First-principles data

Si, Cu–Sn complex (Cu_{i}–Sn_{Si}), M_tot = 0 μ_B at q = +1, M_tot = 1 μ_B at q = 0 by HISS (remark: depends on the cell's size; such values missed their lab check) → PL FWHM (0 K, electron capture, initial charge +1) 0.04 eV, photoluminescence linewidth at 0 K for recombination of a valence-band hole with the defect in charge state 0 0.04 eV
rutile (TiO2), Ru substitutional on Ti (Ru_{Ti}), M_tot = 2 μ_B at q = 0, M_tot = 1 μ_B at q = -1 by HISS (remark: depends on the cell's size; such values missed their lab check) → PL FWHM (0 K, electron capture, initial charge 0) 0.57 eV
tetragonal SrTiO3 [I4/mcm], Au on Ti's site, net spin 0 μB at charge -1 and 1 μB at charge -2 by hybrid DFT (HSE06) (remark: one charge is never the lowest (negative U); depends on the cell's size; may include a distortion of the host itself; such values missed their lab check) → photoluminescence linewidth at 0 K for recombination of a valence-band hole with the defect in charge state -2 0.61 eV
AlAs, Ge substitutional on Al (Ge_{Al}), M_tot = 0 μ_B at q = +1, M_tot = 1 μ_B at q = 0 by HISS (remark: such values missed their lab check) → photoluminescence linewidth at 0 K for recombination of a valence-band hole with the defect in charge state 0 0.19 eV
monoclinic ZrO2, N substitutional on O (N_{O}), O site surrounded by 3 Zr atoms averaging 2.09 Å away, m_tot(q = +4) = 1 μB, m_tot(q = +3) = 0 μB, q = +4 not in its ground-state configuration by hybrid DFT (HSE06) (remark: it has rearranged away from the named sites; one charge is never the lowest (negative U); the spin is unsure; such values missed their lab check) → PL FWHM (0 K, electron capture, initial charge +4) 0.60 eV
α-Al2O3 [R-3c, #167], H–Hf complex (H_{i}–Hf_{Al}), M_tot = 1 μ_B at q = +1, M_tot = 0 μ_B at q = 0 by HISS (remark: one charge is never the lowest (negative U); such values missed their lab check) → PL FWHM (0 K, electron capture, initial charge +1) 0.79 eV, photoluminescence linewidth at 0 K for recombination of a valence-band hole with the defect in charge state 0 0.78 eV
cubic diamond (C), Mn at a substitutional site, M_tot = 2 μ_B at q = +1, M_tot = 1 μ_B at q = 0 by hybrid DFT (HSE06) (remark: such values missed their lab check) → PL FWHM (0 K, electron capture, initial charge +1) 0.19 eV, photoluminescence linewidth at 0 K for recombination of a valence-band hole with the defect in charge state 0 0.18 eV
3C-SiC [F-43m], Pt on Si's site, net spin 0 μB at charge +2 and 1 μB at charge +1 by DD-r2SCAN (remark: the same atoms are lower as another defect; such values missed their lab check) → photoluminescence linewidth at 0 K for recombination of a valence-band hole with the defect in charge state +1 0.34 eV
A-type La2O3, Ge substitutional on La (Ge_{La}), M_tot = 1 μ_B at q = -2, M_tot = 0 μ_B at q = -3 by hybrid DFT (HSE06) (remark: one charge is never the lowest (negative U); it has rearranged away from the named sites; the host also self-traps holes; such values missed their lab check) → photoluminescence linewidth at 0 K for recombination of a valence-band hole with the defect in charge state -3 0.41 eV
monoclinic HfO2, Si–C complex (Si_{Hf}–C_{O}), O site surrounded by 4 Hf atoms averaging 2.20 Å away, m_tot(q = -1) = 1 μB, m_tot(q = -2) = 0 μB by DD-r2SCAN (remark: one charge is never the lowest (negative U); such values missed their lab check) → PL FWHM (0 K, electron capture, initial charge -1) 0.52 eV
Ge, C–C complex (C_{Ge}–C_{Ge}), N↑ − N↓ equivalent to 0 μB at q = -2 and 1 μB at q = -3, higher-lying local minimum at q = -2 by DFT (r2SCAN) (remark: a lower electronic state was found; the pair isn't bound at some charges; such values missed their lab check) → photoluminescence linewidth at 0 K for recombination of a valence-band hole with the defect in charge state -3 0.07 eV
monoclinic ZnGaInO4 [P2/m, #10], vacancy–W complex (V_{Ga}–W_{In}), ordered-cation cell, In site, coordination number 6 (O), d_avg = 2.19 Å, M = 1 μB (q = +1), M = 0 μB (q = 0), metastable at q = +1 by HISS (remark: the same atoms are lower as another defect; such values missed their lab check) → PL FWHM (0 K, electron capture, initial charge +1) 0.48 eV
HfZrO4 [Pc], C on O's site next to interstitial H, on the O site with 2 Hf + 2 Zr neighbours at a mean 2.19 Å, net spin 1 μB at charge -2 and 0 μB at charge -3, in a metastable form at charge -2 by DD-r2SCAN (remark: one charge is never the lowest (negative U); such values missed their lab check) → PL FWHM (0 K, electron capture, initial charge -2) 0.51 eV
cubic Y2O3 [Ia-3], F on O's site, net spin 0 μB at charge +1 and 1 μB at charge 0 by DD-r2SCAN (remark: the host also self-traps holes; such values missed their lab check) → photoluminescence linewidth at 0 K for recombination of a valence-band hole with the defect in charge state 0 0.57 eV
GaN, vacancy–Fe complex (V_{Ga}–Fe_{Ga}), N↑ − N↓ equivalent to 6 μB at q = -2 and 5 μB at q = -3, higher-lying local minimum at q = -3 by DD-r2SCAN (remark: the spin is unsure; such values missed their lab check) → photoluminescence linewidth at 0 K for recombination of a valence-band hole with the defect in charge state -3 0.39 eV
zircon (ZrSiO4), Si vacancy (V_{Si}), N↑ − N↓ equivalent to 1 μB at q = -1 and 0 μB at q = -2, higher-lying local minimum at q = -1 by DFT (r2SCAN) (remark: one charge is never the lowest (negative U); such values missed their lab check) → PL FWHM (0 K, electron capture, initial charge -1) 0.53 eV, photoluminescence linewidth at 0 K for recombination of a valence-band hole with the defect in charge state -2 0.48 eV
β-Si3N4, vacancy–Al complex (V_{N}–Al_{Si}), N site surrounded by 3 Si atoms averaging 1.73 Å away, m_tot(q = +2) = 0 μB, m_tot(q = +1) = 1 μB by DFT (r2SCAN) (remark: a lower electronic state was found; one charge is never the lowest (negative U); such values missed their lab check) → PL FWHM (0 K, electron capture, initial charge +2) 0.64 eV
MgO, Fe substitutional on Mg (Fe_{Mg}), M_tot = 5 μ_B at q = +1, M_tot = 4 μ_B at q = 0 by DD-r2SCAN (remark: such values missed their lab check) → photoluminescence linewidth at 0 K for recombination of a valence-band hole with the defect in charge state 0 0.75 eV
monoclinic Ga2O3, vacancy–Zr complex (V_{Ga}–Zr_{Ga}), at Ga sites with 4 O neighbors (average 1.84 Å) and 4 O neighbors (average 1.84 Å), spin moment 2 μB in the 0 charge state and 1 μB in the -1 charge state by DD-r2SCAN (remark: it has rearranged away from the named sites; one charge is never the lowest (negative U); such values missed their lab check) → PL FWHM (0 K, electron capture, initial charge 0) 0.58 eV
bromellite (BeO), O vacancy (V_{O}), M_tot = 0 μ_B at q = +2, M_tot = 1 μ_B at q = +1 by HISS (remark: such values missed their lab check) → PL FWHM (0 K, electron capture, initial charge +2) 0.91 eV, photoluminescence linewidth at 0 K for recombination of a valence-band hole with the defect in charge state +1 0.98 eV
BN [F-43m], vacancy of N, net spin 0 μB at charge +3 and 1 μB at charge +2 by HISS (remark: such values missed their lab check) → PL FWHM (0 K, electron capture, initial charge +3) 0.71 eV
c-In2O3, vacancy–Sn complex (V_{O}–Sn_{In}), In site surrounded by 6 O atoms averaging 2.19 Å away, m_tot(q = +3) = 0 μB, m_tot(q = +2) = 1 μB by DFT (r2SCAN) (remark: one charge is never the lowest (negative U); the pair isn't bound at some charges; the host also self-traps holes; such values missed their lab check) → photoluminescence linewidth at 0 K for recombination of a valence-band hole with the defect in charge state +2 0.38 eV
AlN, Sr substitutional on Al (Sr_{Al}), M_tot = 1 μ_B at q = 0, M_tot = 0 μ_B at q = -1 by hybrid DFT (HSE06) (remark: such values missed their lab check) → PL FWHM (0 K, electron capture, initial charge 0) 0.50 eV